Calculated properties

compound & system & functional & remark & C 1s binding energy shift relative to C bonded to 3 H and one C in gas-phase Hf(NEtMe)4 [eV] \\
\hline
α-cristobalite SiO₂ (101) with silanol number α_OH = 4.9 nm⁻² (single silanols) & C atom (in C6H16HfN2; bonded to 3 H and C; one of 2 alike) of the adsorbed product of the step O-Hf(NEtMe)3* + H → O-Hf(NEtMe)2* + HNEtMe (earlier: Hf(NEtMe)4 binds at O-H and loses NEtMe as HNEtMe), areal coverage of 0.61 per square nanometer & HSE06 ΔSCF on r2SCAN+rVV10 geometries & not checked against measurements; the product may have lower forms & -0.03 \\